Simulation summary

HSE06 run on zinc-blende InAs, Ge incorporated on the As sublattice (GeAs), net charge -1 e finished: germanium–indium distance for the 4 closest indium neighbors = 2.58 Å, spring constant along the Ge–In axis for each of the 4 nearest In atoms = 6.8 eV/Å²